Calculations on sodium orthotitanate (No. 2) with r2SCAN meta-GGA yield a root mean square displacement (RMSD) of O along the crystallographic a axis at 298 K of 0.103 Å, a u_rms(O) along b at 298 K of 0.103 Å and an O c-axis RMS displacement at 298 K of 0.104 Å.

Calculations on alpha-gallium oxide with r2SCAN meta-GGA yield a Ga c-axis RMS displacement at 298 K of 0.063 Å, an rms vibrational amplitude of gallium in a direction perpendicular to c at 298 K of 0.058 Å, an O c-axis RMS displacement at 298 K of 0.069 Å and an rms vibrational amplitude of oxygen in a direction perpendicular to c at 298 K of 0.063 Å.